Simulation summary

compound & symmetry & case & functional & remark & principal ²⁷Al hyperfine value (smallest in size) [MHz] & principal ²⁷Al hyperfine value (middle in size) [MHz] & principal ²⁷Al hyperfine value (largest in size) [MHz] \\
\hline
wurtzite AlN & P63mc & S on N's site next to Zr on Al's site, charge +1, spin 1/2, about Cs symmetry, nucleus: Al with 4 N at 1.86 to 1.96 Å, 2.84 Å from the atom with the most spin & HSE06 hybrid DFT & the isotropic part lacks core polarization & 17.5 & 18.1 & 19.1 \\